Simulation summary

amorphous form of InGaZnO₄, O atom (bonded to 2 In, 1 Ga and 1 Zn; to 2 In and 1 Ga without the defect; 3.50 Å from the defect) at interstitial H (charge -1; as a hydroxyl; nearest metals Ga at 2.5 Å, In at 2.7 Å, In at 2.9 Å, In at 2.9 Å and Zn at 3.0 Å); LAK on r²SCAN geometries (remark: such values missed their lab check; a learned potential made the glass; it may ionize in a larger cell; metals trap two of the electrons, and in HSE06 such forms are almost never as stable as charge +1; includes a lasting rearrangement of the glass; the sign means little, as η is near 1); ¹⁷O C_Q: 3.35 MHz